First-principles data

Crystal & Space group & System & Theory & Remark & Result \\
\hline
NaMg₂AlS₄ & I4̄2m & - & r2SCAN & - & lattice constant a 5.979 Å; lattice constant c 10.15 Å \\
CaTiO₃ & Imma & As-on-O substitution (AsO) (4-fold site), 1 out of 24 & SevenNet-0 (machine-learned potential) & - & substitution energy 7.64 eV \\
TiV₂Ir & Ama2 & - & PBEsol & - & density of states within about 0.2 eV of the Fermi level 0.742 states/eV per atom; shear modulus (Hill average) 107.9 GPa; Young's modulus (Hill average) 280.2 GPa; Poisson's ratio (Hill average) 0.299; longitudinal speed of sound in a polycrystal 6.051 km/s; transverse speed of sound in a polycrystal 3.241 km/s \\
CaCoPdGe2 & I-4m2 & neutral Ge-on-Pd antisite, 25-atom cell, from the pure elements & PET-OMat-S (machine-learned potential) & - & formation energy 1.59 eV \\
L12 Ni₃Si & - & Pt-on-Si substitution (PtSi), 1 out of 8 & HISS & - & density of states within about 0.4 eV of the Fermi level 0.536 states/eV per atom \\
Sr₂ZnO₂I₂ & I4/mmm & sheet, layer count 3 & PBEsol & - & electron affinity 3.75 eV \\
Ga₈AsSb₇ & Amm2 & neutral Ga self-interstitial (Gaᵢ), 32-site supercell, all Δμ = 0 relative to the elemental phases & HSE06 & doubtful: it includes the strain energy of another functional's geometry & formation energy 2.23 eV \\
Y₄Ga₂O & I4/mmm & (100) slab, 6.7-Å-thick slab & r²SCAN+D3(BJ) & - & computed band gap 0.00 eV \\
Ru₃Sn₇ & Im3̄m & Os-on-Ru substitution (OsRu), 1 out of 12 & LDA & doubtful: it includes the strain energy of another functional's geometry & substitution energy 0.69 eV \\
YRh₄Ge₂ & P4₂/mnm & (001) slab, 3.8-Å-thick slab & PBEsol+DMFT & - & largest lasting moment of a d shell in the paramagnet 0.095 μB; largest instantaneous moment of a d shell 1.233 μB; mass enhancement of the quasiparticles 1.186 \\
Hf₂Si & - & (10-10) film, approximately 12 Å thick, with Ta on the outermost Hf sites & PBEsol & - & density of states within about 0.2 eV of the Fermi level 0.823 states/eV per atom \\
TiNbCAs & P3̄m1 & (112̄0) slab, 4.9-Å-thick slab & HSE06 & doubtful: it includes the strain energy of another functional's geometry & surface energy 2.38 J/m² \\
TaNb₂MoW₁₂ & Fmmm & - & HSE06 & - & computed band gap 0.00 eV \\
ZnCd₃Hg₂S₄Se₂ & P1 & - & mTASK & - & computed band gap 1.55 eV \\
Y₂ZnAl₃ & Fmmm & - & AM05 & - & density of states within about 0.4 eV of the Fermi level 0.515 states/eV per atom \\
Ca₂RuAlO₆ & Fm3̄m & - & LDA & not the ground state; doubtful & volume 10.4 Å³ per atom \\
Hf₈C₄N & R3̄m & O-on-C substitution (OC) (site 1 of 2), 1 out of 8 & r2SCAN & doubtful & substitution energy -3.30 eV \\
MgLaPd4In2 & R-3m & Cd substituting for Mg, 1 in 4 & HSE06 & - & substitution energy 0.80 eV \\
Ti₂RuSi₂ & P4/mbm & - & HSE06 & doubtful: it includes the strain energy of another functional's geometry & formation energy -0.91 eV per atom \\
Sc₆NiGa₂ & P6̄2m & neutral Ga on the Sc site (GaSc) (13-fold site), 27-atom host supercell & r2SCAN & - & density of states within about 0.4 eV of the Fermi level 0.755 states/eV per atom; spin polarisation near the Fermi level 31.09 %; largest spin moment on one atom 0.404 μB \\
Pt₃S₂Se₂Te₂ & Cm & (010) slab, 7.7-Å-thick slab & r2SCAN & doubtful: it includes the strain energy of another functional's geometry & surface energy 0.91 J/m² \\
rutile WO₂ & P4₂/mnm & (101) slab, 7.1-Å-thick slab & r²SCAN+SOC & - & surface energy 1.68 J/m² \\
CaPdIn5 & P4/mmm & neutral Ca vacancy, 28-atom cell, from the pure elements & r²SCAN+SOC & doubtful: it includes the strain energy of another functional's geometry & formation energy 1.99 eV \\
IrNiSi & P4/nmm & - & r2SCAN & - & lattice constant a 3.512 Å; lattice constant c 5.980 Å \\